Simulation summary

At the r²SCAN level, tetragonal Pt₉MnHf₂ (P4/mmm, tetragonal) shows a bulk modulus B of 240 GPa.